{"formula": "tetragonal HfGeSe₄", "sg": "I4₁/a, no. 88", "case": "under uniaxial strain of +2.4% in the [100] direction", "xc": "HSE06 hybrid DFT", "calculated band-gap energy [eV]": 0.0}
{"formula": "trigonal TiPtZn", "sg": "P3̄m1, no. 164", "xc": "HSE06 hybrid DFT", "calculated band-gap energy [eV]": 0.0}
{"formula": "trigonal LuAl₂Si₂", "sg": "P3̄m1, no. 164", "case": "(0001) biaxial strain, ε = +0.8%", "xc": "r2SCAN+SOC", "calculated band-gap energy [eV]": 0.0}
{"formula": "LiTlSSe", "sg": "I212121", "xc": "HSE06 hybrid DFT", "calculated band-gap energy [eV]": 1.9}
{"formula": "tetragonal ZnLaRu₂Ge₂", "sg": "P4mm, no. 99", "case": "in the MgLaRu₂Ge₂ lattice", "xc": "HSE06 hybrid DFT", "calculated band-gap energy [eV]": 0.0}
{"formula": "tetragonal Cs₂KZrOH₅", "sg": "I4mm, no. 107", "xc": "HSE06 hybrid DFT", "calculated band-gap energy [eV]": 3.1}
{"formula": "monoclinic Ga₂AlSbTe₃", "sg": "Cm, no. 8", "case": "in the Ga₂AlAsTe₃ lattice", "xc": "HSE06 hybrid DFT", "calculated band-gap energy [eV]": 0.9}
{"formula": "monoclinic MgZn₂PBr₃", "sg": "Pm, no. 6", "xc": "HSE06 hybrid DFT", "calculated band-gap energy [eV]": 2.8}
{"formula": "tetragonal KLiCdS₂", "sg": "I4̄m2, no. 119", "case": "in the KLiZnS₂ lattice", "xc": "HSE06 hybrid DFT", "calculated band-gap energy [eV]": 3.4}
{"formula": "half-Heusler TiCoSb", "sg": "F4̄3m, no. 216", "case": "under uniaxial strain of -1% in the [110] direction", "xc": "HSE06 hybrid DFT", "calculated band-gap energy [eV]": 1.4}
{"formula": "orthorhombic Hf₂Zn₃Ga", "sg": "Pmm2, no. 25", "xc": "optB88-vdW", "calculated band-gap energy [eV]": 0.0}
{"formula": "orthorhombic Ti₆C", "sg": "Cmmm, no. 65", "xc": "r2SCAN meta-GGA", "calculated band-gap energy [eV]": 0.0}
{"formula": "rhombohedral In₅N₄Sb", "sg": "R3m, no. 160", "xc": "GGA-PBEsol", "calculated band-gap energy [eV]": 0.0}
{"formula": "tetragonal Ga₂AlNP₂", "sg": "I4̄m2, no. 119", "case": "(001) biaxial strain, ε = -2.4%", "xc": "SCAN0", "calculated band-gap energy [eV]": 2.2}
{"formula": "2H-WS₂", "sg": "P6₃/mmc, no. 194", "case": "under uniaxial strain of -4.5% in the [11̄00] direction", "xc": "B3LYP", "calculated band-gap energy [eV]": 2.1, "experiment": "unstrained WS2 (P63/mmc): band gap = 1.4 eV (bulk, indirect)"}
{"formula": "orthorhombic ordered In₀.₈Ga₀.₂P₀.₈Sb₀.₂", "sg": "Imm2, no. 44", "case": "P = 1.5 GPa", "xc": "evGW0@r2SCAN", "calculated band-gap energy [eV]": 1.0}
{"formula": "tetragonal NaPVO₄", "sg": "I4̄, no. 82", "xc": "HSE06 hybrid DFT", "remark": "doubtful: the run may have ended in a false, metastable or unconverged electronic or spin state", "calculated band-gap energy [eV]": 0.0}
{"formula": "Sr2SnPbO6", "sg": "Cm", "xc": "HSE06 hybrid DFT", "calculated band-gap energy [eV]": 2.7}
{"formula": "monoclinic V₂TaC₂", "sg": "C2/c, no. 15", "xc": "HSE06 hybrid DFT", "calculated band-gap energy [eV]": 0.0}
{"formula": "ZnSiPSb", "sg": "Cc", "case": "+1.5% biaxial strain in the (001) plane, other dimensions held", "xc": "HSE06 hybrid DFT", "calculated band-gap energy [eV]": 1.4}
{"formula": "hexagonal ZnMoN₂", "sg": "P6₃mc, no. 186", "xc": "PBEsol+DMFT", "calculated band-gap energy [eV]": 0.4}
{"formula": "orthorhombic TlCuHfSe₃", "sg": "Cmcm, no. 63", "xc": "DFT-LDA", "calculated band-gap energy [eV]": 0.3}
{"formula": "triclinic AgTeO", "sg": "P1, no. 1", "case": "(001) biaxial strain, ε∥ = -3%, ε⊥ = 0", "xc": "HSE06 hybrid DFT", "calculated band-gap energy [eV]": 0.8}
{"formula": "tetragonal ZrScFePd", "sg": "I4/mmm, no. 139", "xc": "r2SCAN+SOC", "calculated band-gap energy [eV]": 0.0}